ωB97M-V/SMD//B3LYP-D4 run on breaking of the B–F bond in aqueous [B(OH)2F-F]⁻ by the OH⁻ ion, extra explicit H2O: 3, etchant: 1 mol/L, mechanism: dissociative (remark: this method missed its lab check; the change with temperature is unreliable; continuum solvation is poor at so high a charge) finished: Gibbs energy barrier at 80 °C (largest rise from the reactants or any minimum reached first) = 88.4 kJ/mol, log10 of the Eyring rate per bond in s⁻¹ (80 °C, 1 mol/L of etchant) = -0.2
GGA-PBEsol run on charge-compensated W-doped polar orthorhombic Hf0.5Zr0.5O2 (Pca2_1) with W on 6.25% and vacancies on 3.12% of the cation sites, zero stress, one Zr15Hf14W2O64 special quasirandom structure (SQS) (remark: not checked against measurements) finished: mean optical permittivity = 5.45
PBE0-D3(BJ) on r²SCAN+rVV10 geometries run on non-crystalline Si4O5N2, one N2 molecule, most favorable site in one cell, center to nearest glass atom 3.06 Å before insertion, shortest contact after insertion 2.93 Å for N–O (remark: not checked against measurements; a learned potential made the glass) finished: solution energy (from the free gas, negative if bound) = -0.27 eV
rev-vdW-DF2 run on V_Se+V_Se pair on neighbouring sites spanning the layer of free-standing 1T-SnSe2 monolayer (remark: depends on the cell's size; not checked against measurements) finished: formation energy when neutral (from solid Se) = 1.28 eV, formation energy when neutral (Sn-rich) = 0.47 eV, formation energy when neutral (Se-rich) = 1.28 eV
r²SCAN+rVV10 run on bare Ta(110) surface, etch step XeF2(g) → F (on 3 Ta) + XeF (on 3 Ta) (XeF2 breaking its Xe-F bond), simulation cell with a 1.23 nm² cross-section parallel to the surface finished: zero-point correction to the reaction energy (from the separated reactants to the product) = 0.00 eV
RPBE run on a single Rh adatom at an A step (with a square microfacet), with Ge in every second site of its edge, of Rh(111) (remark: the same calculation in r2SCAN+rVV10 missed its lab check on barriers; the adatom is metastable, as it's lower once it enters or rearranges the surface; the added element's arrangement is assumed) finished: hopping barrier on the upper terrace = 0.140 eV, hopping barrier along the step's foot = 0.671 eV, barrier for descending the step by a hop, from its upper edge = 0.623 eV, Ehrlich-Schwoebel barrier by a hop (descent saddle less terrace saddle) = 0.215 eV, barrier for descending the step by exchange, from its upper edge = 0.060 eV, Ehrlich-Schwoebel barrier by exchange (descent saddle less terrace saddle) = -0.349 eV
harmonic transition-state theory on optB88-vdW//rev-vdW-DF2 run on the reaction RuO4* → RuO3* + O* on Ru(0001) precovered with 11.8 H per nm², 1.02 nm² cell (remark: the same calculation in rev-vdW-DF2 missed its lab check on clean surfaces' barriers; may be too fast, as any rise to the separated fragments isn't counted) finished: log10 of the reaction probability per collision from the gas (300 °C, if the layer doesn't block it) = 0.0
a collision-limit estimate on ωB97M-V//PBE0-D3(BJ) run on gas-phase reaction SiMe2(NH2)2 → SiMe(NH2)2 + Me (remark: not checked against measurements) finished: log10 of an upper bound on the high-pressure rate constant in s⁻¹ (200 °C) = -24.6, log10 of an upper bound on the high-pressure rate constant in s⁻¹ (300 °C) = -17.0, log10 of an upper bound on the high-pressure rate constant in s⁻¹ (400 °C) = -11.7
HSE run on amorphous In_1Zn_3O_x (remark: a learned potential made the glass) finished: share of the lowest empty state on In = 18 %, share of the lowest empty state on Zn = 36 %, share of the lowest empty state on O = 46 %
ωB97M-V//ωB97X-D3(BJ) run on loss of N⁺ from gas-phase NCO⁺ leaving neutral CO, parent molecule: the neutral radical of the isocyanato ligand (remark: not checked against measurements) finished: dissociation energy at 0 K = 5.36 eV
transition-state theory on optB88-vdW//r²SCAN+rVV10 (no better than guessing on published processes) run on pristine Ir(111) compared to a-HfO2 with a surface OH density of 6.7 per nm², initial uptake of MoO2Cl2 with no inhibitor, under 10 Pa of precursor (remark: r2SCAN+rVV10 missed its lab check on sticking probabilities; first steps on ideal surfaces, not a film's selectivity; one patch of a glass that a learned potential made; this approach missed its lab check on selectivity; uptake on Ir(111) may be too high) finished: log10 of the uptake rate on Ir(111) over that on HfO2 (250 °C) = -0.3
ωB97M-V//r²SCAN+rVV10 run on Ga(NEt2)3 adsorbed on α-cristobalite SiO2(101) with 4.9 single silanols per nm², coverage 0.61 per nm², reacted: GaC12H31N3 (with H from the surface, on O) (remark: the same calculation in r2SCAN+rVV10 missed its lab check; counts from the monomer, though the vapour can be largely dimers; other products may be lower) finished: reactive adsorption energy from the gas (negative if exothermic) = -2.76 eV
DD-PBE0 on HSE06 geometries run on HfO2 (space group Pca21), Al on Hf's site, charge +1, spin 1, about C1 symmetry, nucleus: Hf with 7 O at 2.08 to 2.22 Å, 2.16 Å from the atom with the most spin (remark: a lower, rearranged state exists; the electron may be partly the host's own) finished: net spin on the atom (in its Voronoi cell) = -0.012 electrons
r²SCAN ΔSCF on HSE06 geometries run on amorphous HfO2 on amorphous InGa3Zn2O8, O atom (bonded to 2 Ga at 1.81 to 1.88 Å and 1 Zn at 1.93 Å; 3.2 Å from the defect's centre; 5.6 Å into the amorphous InGa3Zn2O8 from the interface) at an O vacancy with added N (charge -1; 6.2 Å into the amorphous InGa3Zn2O8 from the interface) in a stack (remark: atoms' shifts narrowly missed their lab check; one small model of the interface; includes a wider rearrangement of the stack) finished: core-level O 1s binding-energy shift (relative to the same atom without the defect) = -0.35 eV
rev-vdW-DF2 run on reaction MoBr* + H* → Mo* + HBr* on Mo/N-terminated β-Mo2N(001) (remark: this method puts whole depositions too far uphill) finished: reaction energy (each species adsorbed separately) = 2.40 eV
r²SCAN run on corundum (Al2O3), pair made of an O-site vacancy and substitutional N on the O site, defect charge of +3 finished: Bader charge of Al (mean over 2 atoms 1.9 Å from the defect's centre) = 2.46 e, Bader charge of O (one atom 2.0 Å from the defect's centre) = -1.13 e, Bader charge of O (mean over 2 atoms 2.5 Å from the defect's centre) = -1.68 e, Bader charge of Al (mean over 2 atoms 2.7 Å from the defect's centre) = 2.48 e, Bader charge of O (one atom 2.7 Å from the defect's centre) = -1.66 e, Bader charge of O (mean over 2 atoms 3.0 Å from the defect's centre) = -1.68 e
r²SCAN+rVV10 with HSE06 band edges + a hydrogenic model with r²SCAN's band mass run on 1T-HfS2 (space group P-3m1), interstitial Mg (remark: a lower state may be missing) finished: transition level above valence band (+2/+1) = 1.76 eV, transition level below conduction band (+2/+1) = 0.10 eV, transition level above valence band (+1/0) = 1.83 eV, transition level below conduction band (+1/0) = 0.02 eV
LAK on r²SCAN geometries run on amorphous 2:1:3 indium-gallium-zinc oxide, O atom (bonded to 2 In and 1 Ga; 3.91 Å from the defect) at interstitial H (charge -1; as H on metal; nearest metals Zn at 1.7 Å, In at 2.0 Å, Zn at 3.0 Å, In at 3.0 Å and Zn at 3.5 Å) (remark: such values missed their lab check; a learned potential made the glass; usually not the lowest form at this charge) finished: quadrupole coupling C_Q of ¹⁷O = 4.47 MHz
a collision-limit estimate on ωB97M-V//PBE0-D3(BJ) run on gas-phase reaction AlMe2(SiCl3) → AlMe2 + SiCl3 (remark: not checked against measurements) finished: log10 of an upper bound on the high-pressure rate constant in s⁻¹ (200 °C) = -17.1, log10 of an upper bound on the high-pressure rate constant in s⁻¹ (300 °C) = -10.9, log10 of an upper bound on the high-pressure rate constant in s⁻¹ (400 °C) = -6.6
rev-vdW-DF2 run on Sc(acac)2 adsorbed on Al/Sc-terminated Al3Sc(111), acac: acetylacetonate finished: longest C-C bond length within the adsorbate = 1.53 Å, longest Sc-O bond length within the adsorbate = 2.27 Å, longest C-O bond length within the adsorbate = 1.48 Å
r²SCAN with semicore states run on amorphous In-Ga-Zn oxide (In:Ga:Zn = 2:2:1), O atom (bonded to 1 In, 1 Ga and 1 Zn at 1.85 to 2.10 Å), defect-free, quenched sample 3 (remark: such values missed their lab check; a learned potential made the glass) finished: quadrupole coupling C_Q of ¹⁷O = 5.03 MHz
TASK run on O vacancy in the vicinity of the a-SiO2/a-Al2O3 interface, a-Al2O3 side, 0.5 Å from interface 2, site with 3 Al nearest neighbors (remark: one site in one model; includes a wider rearrangement of the stack; not converged with the cell's size; a lower structure may be missing; the same calculation in HSE06 missed its lab check) finished: transition level above valence band of amorphous Al2O3 (+2/0) = 3.11 eV
r²SCAN run on diamond cubic Si (space group Fd-3m), Ge on Si's site next to interstitial N, charge -1, C1 symmetry, atom: the defect's N, with 2 Si as neighbours finished: on-site force constant (stiffest axis, with all other atoms held) = 62.2 eV/Å², on-site force constant (middle axis, with all other atoms held) = 6.44 eV/Å², on-site force constant (softest axis, with all other atoms held) = 0.74 eV/Å²
GGA-PBEsol run on rock-salt Al0.67Sc0.33N with 12.5% Hf substitution and 4.17% compensating cation vacancies (both per cation site), zero stress, one Al24Sc16Hf6N48 special quasirandom structure (SQS) (remark: the same calculation in r2SCAN+rVV10 missed its lab check) finished: energy relative to the wurtzite phase = -36.3 meV per formula unit
HSE06 on r²SCAN geometries run on amorphous In-Ga-Zn oxide (In:Ga:Zn = 1:1:2), O atom (neighbours Ga at 1.84 Å (which has 3 O), Ga at 1.92 Å (5 O), In at 2.21 Å (6 O); 2.84 Å from the defect) at an O vacancy (charge +1; the missing O was bonded to 1 Ga and 2 Zn; nearest metals Ga at 1.8 Å, Zn at 2.0 Å, Zn at 2.4 Å, Zn at 3.5 Å and Zn at 3.7 Å) (remark: not checked against measurements; a learned potential made the glass; this form is never the stable one in HSE06) finished: isotropic ¹⁷O hyperfine coupling = -66.3 MHz, principal ¹⁷O hyperfine value (smallest in size) = -53.6 MHz, principal ¹⁷O hyperfine value (middle in size) = -54.1 MHz, principal ¹⁷O hyperfine value (largest in size) = -91.3 MHz
DD-RSH-CAM run on ZrSiO4 (space group I41/amd), Mg on Zr's site (remark: this charge state isn't settled) finished: distance from the Mg atom to its nearest neighbour, O (charge -2) = 2.16 Å, displacement of the Mg atom from the lattice site (charge -2) = 0.00 Å
RPBE ΔSCF on r²SCAN+rVV10 geometries run on clean (110)-oriented NiAl surface, Si atom (bonded to F and 3 C) of intact adsorbed SiMe3F, adsorbate coverage of 1.08 per nm² (remark: not checked against measurements; the hole is probably overscreened in this small cell) finished: core-level Si 2p3/2 binding-energy shift (relative to Si bonded to F and 3 C in gaseous SiMe3F, after adding the adsorbate-free surface's work function) = -0.21 eV
HSE run on substitutional nitrogen impurity (N_O) in amorphous In-Ga-Zn-O of composition In:Ga:Zn = 2:1:2, fourfold-coordinated O site, originally 1.94 Å from Ga, 1.98 and 1.99 Å from two Zn, 2.22 Å from In (remark: a learned potential made the glass; not checked against measurements, and a related check on crystals missed; one site in one model; includes a lasting rearrangement of the glass) finished: transition level above valence band (+1/-1) = 1.70 eV
optB88-vdW//rev-vdW-DF2 run on dissociation of Al(CH3CH(CH2)CH3)3F* into Al(CH3CH(CH2)CH3)3* and F* on Al-terminated γ-TiAl(110) (remark: the same calculation in rev-vdW-DF2 missed its lab check; only an estimate, as no saddle converged) finished: activation barrier from the adsorbed reactant = 1.08 eV
harmonic transition-state theory on optB88-vdW//rev-vdW-DF2 run on decomposition of adsorbed SiH2F2 to adsorbed SiHF2 and adsorbed H on the silicon-terminated (10-11) face of hexagonal MoSi2 (remark: the same calculation in rev-vdW-DF2 missed its lab check on barriers; the saddle is mainly another motion than the bond's breaking) finished: log10 of the forward rate constant in s⁻¹ (200 °C) = 8.3, log10 of the forward rate constant in s⁻¹ (300 °C) = 8.9, log10 of the forward rate constant in s⁻¹ (400 °C) = 9.3, log10 of the reaction probability per collision from the gas (300 °C) = -3.7
LC-ωPBE-D3(BJ)/SMD//B3LYP-D4 run on Si-Ge bond breaking by H2O in the water-solvated Si(GeH3)(OH)2-GeH3 cluster model of SiGe, model with 3 extra explicit waters, reacting associatively in pure water (remark: this method missed its lab check) finished: Gibbs energy of the reactant complex relative to the separated reactants (25 °C) = 10.3 kJ/mol, Gibbs energy of the first intermediate relative to the separated reactants (adduct, 25 °C) = 82.4 kJ/mol, Gibbs energy of the second transition state relative to the separated reactants (Si-Ge breaks, 25 °C) = 92.3 kJ/mol, Gibbs energy of the second intermediate relative to the separated reactants (with the bond broken and a new group on the center, 25 °C) = 71.2 kJ/mol, Gibbs energy of the product complex relative to the separated reactants (25 °C) = -70.6 kJ/mol
scalar-relativistic r²SCAN run on isolated neutral Li–Cd diatomic system, lowest state found, φ defined by V(r) = (Z_1Z_2e²/4πε_0r)φ(r) (remark: not checked against measurements) finished: screening function (0.1 Å apart) = 0.466, screening function (0.125 Å apart) = 0.401, screening function (0.15 Å apart) = 0.350, screening function (0.2 Å apart) = 0.277, screening function (0.25 Å apart) = 0.224, screening function (0.3 Å apart) = 0.179